{"formula": "BF4Na", "sg": "Pnma", "xc": "r2SCAN", "ρ [g cm⁻³]": 2.72, "formation energy ΔEcp relative to the most competing phases [meV atom⁻¹]": 12, "cohesive energy of the solid [eV per atom]": 4.96, "lab value": "BF4Na (phase not stated): density 2.47 g/cm³ (298 K, orthorhombic crystals)"}
{"formula": "MoN2Zn", "sg": "P6_3mc", "xc": "r2SCAN", "ρ [g cm⁻³]": 7.52, "formation energy ΔEcp relative to the most competing phases [meV atom⁻¹]": 15, "cohesive energy of the solid [eV per atom]": 4.59}
{"formula": "C14 Laves phase BaNa2", "xc": "r2SCAN", "ρ [g cm⁻³]": 2.15, "formation energy ΔEcp relative to the most competing phases [meV atom⁻¹]": -4, "cohesive energy of the solid [eV per atom]": 1.42, "total DOS at the Fermi energy [per eV per atom]": 0.70}
{"formula": "Li2ZnCl4", "sg": "Pmn21", "xc": "r2SCAN+rVV10", "ρ [g cm⁻³]": 2.35, "cohesive energy of the solid [eV per atom]": 3.26}